Calculated properties

Cu(acac)2 adsorbed on Al-terminated θ-CuAl2(001) precovered with 1.1 acac per nm², 1.83 nm² cell, acac: acetylacetonate by rev-vdW-DF2 (remark: it may split as it lands) => longest Cu-O bond length within the adsorbate 2.18 Å